First-principles data

At the HSE06@PBE level, an isolated sheet of SnSiS2Se2 (remark: doubtful) shows an E_vac − E_CBM of 5.26 eV. At the PET-OMat-S+D3(BJ) (machine-learned potential) level, ZnTiWO6 in Cm (+1% uniaxial strain parallel to [100]) shows an E(ε) − E(0) of 0.551 meV/atom and a uniaxial stress (tension positive) of 1.466 GPa. At the GGA-PBE level, ScNaF4 in R-3m (+0.8% uniaxial strain parallel to [0001]) shows a unit-cell edge length a of 3.769 Å, a cell parameter along the c axis of 18.62 Å, a mass density of 3.129 g/cc, a nearest-neighbor distance averaged over all atoms of 2.153 Å, a minimum first-shell distance around F of 2.010 Å and a longest F–neighbour distance in the first coordination sphere of 2.665 Å. At the GGA-PBEsol level, MoAg in P-6m2 shows an average DOS within approximately ±0.2 eV of the Fermi level of 0.733 states/eV per atom and a ⟨v_F⟩ of 5.924 10⁵ m/s. According to GGA-PBEsol, InVGe2 in R3m has a unit-cell edge length a of 3.351 Å, a cell parameter along the c axis of 22.88 Å, a mass density of 6.962 g/cc and a nearest-neighbor distance averaged over all atoms of 2.572 Å. At the revPBE level, CdCuS2 in R3m shows a calculated bandgap energy of 0.00 eV. According to PET-MAD-S 1.6 (machine-learned potential), In4PAs3 in Fmm2 has a volume per atom of 27.7 A^3/atom. According to PBEsol+D3(BJ), BiTeF in P6_3mc (remark: without LO-TO splitting) has an ω_max(Γ) of 218 1/cm. According to PET-MAD-S 1.6 (machine-learned potential), KScMg2F8 in Cm has a volume per atom of 12.7 A^3/atom. According to LDA (VWN), WMoS4 in P-6m2 (-2.4% biaxial strain in the (0001) plane) has a hole effective mass m_h* harmonically averaged over directions of 0.794 m_0. At the GGA-PBEsol level, w-BN in P63mc (-1.6% biaxial strain in the (11-20) plane) shows a (11-20) out-of-plane strain of 0.373 %. At the DFT-LDA level, CuCdZn4O6 in Cm shows an average DOS within approximately ±0.4 eV of the Fermi level of 0.221 states/eV per atom, a near-E_F spin polarization of -83.89 % and a largest on-site spin moment of 0.566 Bohr magnetons. At the MACE-MPA-0 (machine-learned potential) level, TiGeO4 in Cmmm (lattice fixed to that of SnGeO4) shows a Voigt–Reuss–Hill shear modulus of 91.74 GPa, a Young's modulus (Voigt–Reuss–Hill average) of 224.7 GPa, a Voigt-Reuss-Hill Poisson ratio ν_VRH of 0.225, an isotropic aggregate V_P of 7.502 km/s, a S-wave velocity of the polycrystalline material of 4.471 km/s and a θ_D from elastic constants of 660.0 K. According to HSE06 hybrid DFT, ScAl3N4 in P3m1 (under an applied pressure of 8 GPa) has a calculated lowest direct band-gap energy E_dir of 4.359 eV. According to GGA-PBEsol, InBa2NbO6 in P4/mmm (at 3 GPa) has a volume per atom of 14.0 A^3/atom. According to PBE0, InGaScAlO6 in Cm ((001) plane strained biaxially by +1.2%) has a calculated lowest direct band-gap energy E_dir of 5.243 eV. According to r2SCAN meta-GGA, NbO2 in I4_1/amd ((001) plane strained biaxially by -0.5%) has a (001) out-of-plane strain of 0.171 %. At the GGA-PBEsol level, AlBN2 in P3m1 shows a volume per atom of 8.2 A^3/atom. At the GGA-PBEsol level, CoNi3Si8 in Pm-3m (+1.5% biaxial strain in the (001) plane) (remark: doubtful) shows an average DOS within approximately ±0.4 eV of the Fermi level of 0.181 states/eV per atom. At the GGA-PBEsol level, Cd4SSe3 in Pmmm shows a mass density of 6.898 g/cc, a nearest-neighbor distance averaged over all atoms of 2.759 Å, a unit-cell edge length a of 3.933 Å, a unit cell dimension b of 5.579 Å, a cell parameter along the c axis of 7.884 Å and a mean distance d_avg of the 6 nearest atoms from the Cd site of 2.786 Å. According to GGA-PBE, MnSiO4 in Cmmm ((001) plane strained biaxially by +1%) has a magnetization M of 0.00 μ_B/atom. According to GGA-PBEsol, InAl2P3 in P3m1 (-2.4% biaxial strain in the (0001) plane) has a volume per atom of 21.3 A^3/atom. According to DFT-LDA, KYTi2O6 in P4/mmm has a hole effective mass m_h* harmonically averaged over directions of 1.378 m_0. According to LAK, LaAuGa3 in I-4m2 has an average DOS within approximately ±0.2 eV of the Fermi level of 0.233 states/eV per atom.